Computed values

PET-OMat-S (machine-learned potential) run on Nb2O5 (space group P-1), Ru substituting for Nb, 1 in 8 finished: ΔE_sub = 6.6 eV
MS-B86bl run on WFeCo₂ intermetallic (space group P4/mmm), Ru atom occupying a Fe lattice site (RuFe), 1 in 8 (remark: doubtful: it includes the strain energy of another functional's geometry) finished: ΔE_sub = 0.0 eV
HSE06 run on HfPtSi (hafnium platinum silicide) (space group Pnma), As atom occupying a Si lattice site (AsSi), 1 in 8 finished: ΔE_sub = 0.7 eV
r2SCAN run on β-ZrSi (space group Cmcm), Bi substituting for Si, 1 in 12 finished: ΔE_sub = 3.0 eV
HSE06 run on ScZrTe (scandium zirconium telluride) (space group P4/nmm), In atom occupying a Sc lattice site (InSc), 1 in 8 finished: ΔE_sub = 2.6 eV
r2SCAN run on La2Fe2GeSi (space group P4mm), Ga substituting for Si, 1 in 4 finished: ΔE_sub = 1.0 eV
PBEsol run on BaCa₂Mg₂Sn₂ intermetallic (space group R-3m), Ag atom occupying a Mg lattice site (AgMg), 1 in 8 finished: ΔE_sub = -0.3 eV
LDA run on Ti₅In₂ intermetallic (space group C2/m), Cd atom occupying an In lattice site (CdIn), 1 in 8 (remark: doubtful: it includes the strain energy of another functional's geometry) finished: ΔE_sub = 0.5 eV
r2SCAN run on SrLa₂HfO₆ (strontium lanthanum hafnium oxide) (space group R3), N atom occupying an O lattice site (NO) (next to 1 Hf, 2 La and 1 Sr), 1 in 18 finished: ΔE_sub = 5.5 eV
HSE06 run on C15 NbCo2 (space group Fd-3m), Ga substituting for Co, 1 in 16 finished: ΔE_sub = -1.9 eV
PBEsol run on SrLaAgSe₃ (strontium lanthanum silver selenide) (space group C2/m), Hf atom occupying a La lattice site (HfLa), 1 in 6 finished: ΔE_sub = 2.3 eV
LDA run on orthorhombic perovskite HfSrO₃ (space group Pnma), In atom occupying a Hf lattice site (InHf), 1 in 8 (remark: doubtful: it includes the strain energy of another functional's geometry) finished: ΔE_sub = 8.6 eV